Calculated properties

cubic AlPt [P2₁3, cubic], Cl substitutional on Al
functional: RPBE
remark: not checked against measurements
formation energy relative to that of Cl's most stable site (extreme Pt-rich limit, where a native defect costs no energy): 0.00 eV
formation energy relative to that of Cl's most stable site (extreme Al-rich limit, where a native defect costs no energy): 2.74 eV
formation energy relative to that of Cl's most stable site (chemical potentials midway between their two extremes): 0.97 eV

Al3 Lu1 [Pm-3m], Cl(Lu)
functional: GGA-PBEsol
remark: not checked against measurements
formation energy relative to that of Cl's most stable site (extreme Al-rich limit, where a native defect costs no energy): 0.00 eV
formation energy relative to that of Cl's most stable site (extreme Lu-rich limit, where a native defect costs no energy): 2.97 eV
formation energy relative to that of Cl's most stable site (chemical potentials midway between their two extremes): 1.12 eV

Al3Hf [I4/mmm], Cl on Al's site, the 4d Al site, D022 structure
functional: GGA-PBEsol
remark: not checked against measurements
formation energy relative to that of Cl's most stable site (extreme Al-rich limit, where a native defect costs no energy): 1.06 eV
formation energy relative to that of Cl's most stable site (extreme Hf-rich limit, where a native defect costs no energy): 0.59 eV
formation energy relative to that of Cl's most stable site (chemical potentials midway between their two extremes): 0.59 eV

ZrSi [Cmcm], off-center Cl on Zr's site
functional: GGA-PBEsol
remark: not checked against measurements
formation energy relative to that of Cl's most stable site (extreme Zr-rich limit, where a native defect costs no energy): 6.62 eV
formation energy relative to that of Cl's most stable site (extreme Si-rich limit, where a native defect costs no energy): 0.00 eV
formation energy relative to that of Cl's most stable site (chemical potentials midway between their two extremes): 2.73 eV

Ru2Al3 [I4/mmm], Cl on Al's site, the 2a Al site
functional: RPBE
remark: not checked against measurements
formation energy relative to that of Cl's most stable site (extreme Ru-rich limit, where a native defect costs no energy): 1.63 eV
formation energy relative to that of Cl's most stable site (extreme Al-rich limit, where a native defect costs no energy): 2.14 eV
formation energy relative to that of Cl's most stable site (chemical potentials midway between their two extremes): 1.63 eV

Al<sub>3</sub>Ni [No. 62], off-center Cl on the Al site, Al site at Wyckoff position 8d
functional: RPBE
remark: not checked against measurements
formation energy relative to that of Cl's most stable site (extreme Al-rich limit, where a native defect costs no energy): 1.09 eV
formation energy relative to that of Cl's most stable site (extreme Ni-rich limit, where a native defect costs no energy): 0.45 eV
formation energy relative to that of Cl's most stable site (chemical potentials midway between their two extremes): 0.45 eV

Al2 Ca1 [Fd-3m], Cl(i)
functional: RPBE
remark: not checked against measurements
formation energy relative to that of Cl's most stable site (extreme Al-rich limit, where a native defect costs no energy): 1.32 eV
formation energy relative to that of Cl's most stable site (extreme Ca-rich limit, where a native defect costs no energy): 1.62 eV
formation energy relative to that of Cl's most stable site (chemical potentials midway between their two extremes): 1.13 eV

CuAl [No. 12], off-center Cl on the Al site, the 4i Al position whose shortest interatomic distance is 2.43 Å, to Cu, lattice parameter β = 125°
functional: r²SCAN
remark: not checked against measurements
formation energy relative to that of Cl's most stable site (extreme Cu-rich limit, where a native defect costs no energy): 0.00 eV
formation energy relative to that of Cl's most stable site (extreme Al-rich limit, where a native defect costs no energy): 0.61 eV
formation energy relative to that of Cl's most stable site (chemical potentials midway between their two extremes): 0.16 eV

Si2 Ti1 [Cmcm], Cl(Si), Si (4c), 1NN: Si, 2.51 Å
functional: RPBE
remark: not checked against measurements
formation energy relative to that of Cl's most stable site (extreme Ti-rich limit, where a native defect costs no energy): 0.00 eV
formation energy relative to that of Cl's most stable site (extreme Si-rich limit, where a native defect costs no energy): 0.00 eV
formation energy relative to that of Cl's most stable site (chemical potentials midway between their two extremes): 0.00 eV

Ni1 Si2 [Fm-3m], substitutional Cl (Cl_Si) in the off-centre configuration
functional: RPBE
remark: not checked against measurements; the real crystal may never be dilute in its defects
formation energy relative to that of Cl's most stable site (extreme Ni-rich limit, where a native defect costs no energy): 0.00 eV
formation energy relative to that of Cl's most stable site (extreme Si-rich limit, where a native defect costs no energy): 0.00 eV
formation energy relative to that of Cl's most stable site (chemical potentials midway between their two extremes): 0.00 eV

Os2Al3 [I4/mmm], Cl on Al's site, the 2a Al site
functional: r²SCAN
remark: not checked against measurements
formation energy relative to that of Cl's most stable site (extreme Os-rich limit, where a native defect costs no energy): 1.60 eV
formation energy relative to that of Cl's most stable site (extreme Al-rich limit, where a native defect costs no energy): 2.54 eV
formation energy relative to that of Cl's most stable site (chemical potentials midway between their two extremes): 1.60 eV

Al2 La1 [Fd-3m], Cl(La)
functional: r²SCAN
remark: not checked against measurements
formation energy relative to that of Cl's most stable site (extreme Al-rich limit, where a native defect costs no energy): 0.00 eV
formation energy relative to that of Cl's most stable site (extreme La-rich limit, where a native defect costs no energy): 1.68 eV
formation energy relative to that of Cl's most stable site (chemical potentials midway between their two extremes): 0.00 eV

Al8 Mo3 [C2/m], Cl(i), cell_angle_beta 101
functional: RPBE
remark: not checked against measurements; may not be converged with the cell's size
formation energy relative to that of Cl's most stable site (extreme Al-rich limit, where a native defect costs no energy): 3.28 eV
formation energy relative to that of Cl's most stable site (extreme Mo-rich limit, where a native defect costs no energy): 1.80 eV
formation energy relative to that of Cl's most stable site (chemical potentials midway between their two extremes): 2.09 eV

tetragonal TaAl3 [I4/mmm, No. 139], Cl-on-Al substitution, Al 2b site, D0_22 structure
functional: RPBE
remark: not checked against measurements
formation energy relative to that of Cl's most stable site (extreme Al-rich limit, where a native defect costs no energy): 2.48 eV
formation energy relative to that of Cl's most stable site (extreme Ta-rich limit, where a native defect costs no energy): 0.00 eV
formation energy relative to that of Cl's most stable site (chemical potentials midway between their two extremes): 1.14 eV

Mo3Al [Pm-3n], Cl on Al's site
functional: GGA-PBEsol
remark: not checked against measurements
formation energy relative to that of Cl's most stable site (extreme Mo-rich limit, where a native defect costs no energy): 0.00 eV
formation energy relative to that of Cl's most stable site (extreme Al-rich limit, where a native defect costs no energy): 1.49 eV
formation energy relative to that of Cl's most stable site (chemical potentials midway between their two extremes): 0.13 eV

Ni3 Si1 [Pm-3m], Cl(i)
functional: GGA-PBEsol
remark: not checked against measurements; a host atom left its site as it relaxed
formation energy relative to that of Cl's most stable site (extreme Ni-rich limit, where a native defect costs no energy): 4.34 eV
formation energy relative to that of Cl's most stable site (extreme Si-rich limit, where a native defect costs no energy): 3.08 eV
formation energy relative to that of Cl's most stable site (chemical potentials midway between their two extremes): 3.43 eV